Computed values

formula; symmetry; system; theory; mean outward shift of the defect site's first shell of neighbours [Å]; largest shift of a host atom [Å]
MnS; R-3m; neutral S-site vacancy, 28 atoms per supercell; GGA-PBEsol; -0.277; 0.743
InScN2; Cm; neutral N-site vacancy (site 3 of 6), 36 atoms per supercell; r²SCAN; -0.073; 0.179
PtPdTe4; P2_1/c; neutral Pd antisite on the Pt site, 24 atoms per supercell; rev-vdW-DF2; 0.010; 0.018
WMoSe2Te2; P-6m2; neutral Mo antisite on the Te site, 24 atoms per supercell; rev-vdW-DF2; -0.126; 0.127
WMoSi2C4; P3m1; neutral C-site vacancy (next to 3 Mo and 1 Si), 32 atoms per supercell; GGA-PBEsol; -0.004; 0.079
TaWS2Se2; P3m1; neutral S-site vacancy (next to 3 W), 24 atoms per supercell; PBE+D3(BJ); -0.043; 0.044
HfSSe; P3m1; neutral S-site vacancy, (0001)-oriented, in-plane biaxial strain of +1.5%, supercell size 27 atoms; PBE+D3(BJ); 0.343; 0.343
CoCu2Al; R-3m; neutral Al-site vacancy, 36 atoms per supercell; GGA-PBEsol; -0.029; 0.061
InGa2AlO6; R3; neutral Ga antisite on the In site, 40 atoms per supercell; GGA-PBEsol; -0.111; 0.152
SnGeO2; P4/nmm; neutral O-site vacancy (next to 4 Ge), 32 atoms per supercell; r2SCAN+rVV10; 0.004; 0.077
Si3GeSn2; P3m1; neutral Si-site vacancy (next to 3 Ge and 1 Si), 24 atoms per supercell; GGA-PBEsol; -0.546; 1.916
HfNbC2; R-3m; neutral C-site vacancy, 28 atoms per supercell; r²SCAN; 0.091; 0.117
Sc4YN5; C2/m; neutral N vacancy (next to 4 Sc and 2 Y), 50-atom cell; r²SCAN; 0.082; 0.112
SnSi3; Cmcm; neutral Si-site vacancy (next to 2 Si and 2 Sn), 32 atoms per supercell; r²SCAN; -0.160; 0.425
Si2CGe; P3m1; neutral Si-on-C antisite (site 1 of 3), 36-atom cell; GGA-PBE; 0.308; 0.312
In2Ga2SSe3; P3m1; neutral Se-site vacancy (site 1 of 3), biaxially strained by +1% in the (0001) plane (ordered-cell indices), supercell of 32 atoms; PBE+D3(BJ); -0.271; 0.279
Ca3PCl3; Pm-3m; neutral Cl vacancy, 28-atom cell; GGA-PBE; -0.004; 0.009
Cd2SnSe3; P-3m1; neutral Cd vacancy, 24-atom cell; GGA-PBE; 0.125; 0.175
Pb2HfTiO6; P4mm; neutral O-site vacancy (next to 2 Hf), 30 atoms per supercell; GGA-PBEsol; 0.168; 0.474
zincblende CdSe; -; neutral Se antisite on the Cd site, 32 atoms per supercell; GGA-PBE; 0.051; 0.137
In5AlP4As2; P3m1; neutral Al-on-In antisite (site 4 of 5), 36-atom cell; r²SCAN; -0.147; 0.158
Na2MnZnSb2; P-4m2; neutral Na-site vacancy, 24 atoms per supercell; GGA-PBE; -0.012; 0.089
In5AlN6; P3m1; neutral N-site vacancy (site 1 of 6), 36 atoms per supercell; GGA-PBE; 0.170; 0.365
Al6Sb5As; Pm; neutral As antisite on the Al site (site 2 of 6), 24 atoms per supercell; GGA-PBEsol; 0.100; 0.137